Calculated properties

compound & symmetry & case & method & result \\
\hline
TiW6 & Fmmm & - & PBEsol & volume 15.7 Å³/atom \\
C$_{3}$Si$_{5}$ & No. 160 & (11-20) slab, film 4.8 angstroms in thickness & PBE & work function 4.68 eV \\
TlPb & - & (11-20)-cut slab, parent-cubic {110} orientation, with a thickness of about 10 Å & LDA & work function 4.03 eV \\
InGa$_{2}$AlSbAs$_{3}$ & No. 8 & - & PBE & bulk modulus 53 GPa \\
RhCo$_{4}$ & No. 87 & - & PBEsol & lattice constant a 5.615 Å; lattice constant c 3.548 Å; density 10.05 g/cm³; mean distance to the nearest neighbour 2.454 Å; shortest distance between two atoms 2.438 Å \\
h-GaTe & - & freestanding sheet, 1-layer-thick film & PBE+D3 & cleavage energy 0.27 J/m2 \\
TiNbRu$_{4}$Al$_{2}$ & No. 166 & (10-10) slab, film 6.3 angstroms in thickness & PBE & work function 4.20 eV \\
Mg$_{3}$ZnIn$_{2}$ & No. 189 & (010) slab, film 14.9 angstroms in thickness & PBE & computed band gap 0.00 eV \\